DFT results

- free-standing (001) slab of monoclinic (P21/c) ZrO2 with 6 cation layers, Be-doped on Zr sites in a 2×1 cell, 1 Be and 1 O vacancy per 54 Å² cell, bare, dopants in the outermost cation layer: r2SCAN on r2SCAN+rVV10 geometries (remark: not checked against measurements) solution energy per Be, taking up wurtzite BeO and giving off monoclinic ZrO2 0.633 eV per Be, vacuum-level step change ΔΔE_vac (doped minus undoped, dopant side minus opposite side) -0.29 eV